Computed values

Formula	Symmetry	Theory	Energy of mixing from Ga2S3 and Ga2Se3 in the Cm structure [meV/atom]
Ga2SeS2	Cm	LDA	4.307